When a V_N center in β-silicon nitride (charge -2, spin 1/2, on the N site with 3 Si at a mean 1.74 Å, about Cs symmetry, nucleus: N with 3 Si at 1.71 to 1.82 Å, 3.79 Å from the atom with the most spin, mean of 2 alike) is calculated with HSE06 hybrid DFT, the principal ¹⁴N hyperfine value (smallest in size) is 36.0 MHz, the principal ¹⁴N hyperfine value (middle in size) is 36.4 MHz, the principal ¹⁴N hyperfine value (largest in size) is 41.1 MHz and the core-polarization part of the isotropic ¹⁴N hyperfine coupling is -0.72 MHz.